Calculated properties

RPBE//r2SCAN+rVV10 gives H-terminated 4H-SiC(000$\bar{1}$) (one H per top C atom) after adsorption of 2.0 HCl per nm² (periodic surface cell, 0.98 nm² in area) (remark: a rebuilt layer, which a real surface needn't reach; on the hexagonally stacked one of this polytype's two terraces; r2SCAN+rVV10 missed its lab check on level shifts) a shift of the vacuum level from the unmodified surface (against the potential deep in the slab) of 1.29 eV.

rev-vdW-DF2//r2SCAN+rVV10 gives α-quartz SiO2(10-10) with 7.6 vicinal silanols per nm², after adsorbing 1.5 HF per nm² (1.31 nm² cell) a shift of the vacuum level from the unmodified surface (against the potential deep in the slab) of 0.04 eV.

r2SCAN+rVV10 predicts that the initially bare (1$\bar{1}$02) surface of α-Al$_2$O$_3$ after O → 2 F exchange at 6.6 O sites per nm² (periodic surface cell, 1.22 nm² in area) (remark: a rebuilt layer, which a real surface needn't reach) has a shift of the vacuum level from the unmodified surface (against the potential deep in the slab) of 2.41 eV.

rev-vdW-DF2//r2SCAN+rVV10 predicts that initially clean Si(111)-(2×2) adatom–rest-atom surface after adsorption of 7.8 I atoms per nm² (periodic surface cell, 1.53 nm² in area) (remark: a rebuilt layer, which a real surface needn't reach; r2SCAN+rVV10 missed its lab check on level shifts) has a shift of the vacuum level from the unmodified surface (against the potential deep in the slab) of 0.24 eV.